compound	space group	functional	result
AlMn$_2$C	P6$_3$/mmc	DFT-PBEsol	density 5.83 g/cm³; energy above competing phases -5 meV/atom; states at Fermi level 0.68 per eV per atom
Bi$_5$Ga$_3$	C2/m	r2SCAN+rVV10	density 8.94 g/cm³; energy above competing phases 25 meV/atom; cohesive energy 2.70 eV/atom; states at Fermi level 0.23 per eV per atom
MnTiSc$_3$P$_5$	P3m1	r2SCAN+rVV10	density 3.77 g/cm³; energy above competing phases 36 meV/atom; cohesive energy 5.25 eV/atom; states at Fermi level 0.26 per eV per atom
Ni4Pd4Cu	I4mm	DFT-r2SCAN	density 10.51 g/cm³; energy above competing phases 40 meV/atom; cohesive energy 4.32 eV/atom; states at Fermi level 0.92 per eV per atom
MoMg$_3$N$_4$	P$\bar{1}$	DFT-r2SCAN	density 4.52 g/cm³; energy above competing phases 91 meV/atom
ScAg$_3$GeO$_5$	P$\bar{1}$	DFT-r2SCAN	density 6.24 g/cm³; energy above competing phases 20 meV/atom; cohesive energy 4.65 eV/atom
ZnGa2SiS6	C2	r2SCAN+rVV10	density 3.39 g/cm³; energy above competing phases 20 meV/atom; cohesive energy 3.93 eV/atom
Fe$_5$Ti$_4$Gd	P4/m	DFT-r2SCAN	density 6.93 g/cm³; energy above competing phases 166 meV/atom; cohesive energy 4.64 eV/atom; states at Fermi level 0.83 per eV per atom